ScCr2Ga4 (space group I4/mmm), (101) surface, 3.9 Å film | PBEsol+DMFT | mass enhancement of the quasiparticles: 1.472
LaRh2Si2 (space group Fmmm) | PBEsol+DMFT | mass enhancement of the quasiparticles: 1.043
La2IrRh2Hg (space group C2/m) | PBEsol+DMFT (remark: doubtful: the result may have an error that comes from the set-up or the analysis) | mass enhancement of the quasiparticles: 1.073